Calculated properties

r²SCAN+U and HSE06 run on Ni3Se4O10Cl2 in C2/m finished: electronic permittivity = 3.57, ionic permittivity = 3.77, refractive index = 1.89, birefringence = 0.192, reflectance below the gap = 0.095, electronic polarisability = 30.6 Å³ per formula unit
r2SCAN meta-GGA run on tricalcium aluminate (Ca3Al2O6) in I4/mmm, at 300 kelvin finished: frequency below which heat is carried in 100 nm grains (50%) = 196 cm-1, frequency below which heat is carried in 100 nm grains (90%) = 491 cm-1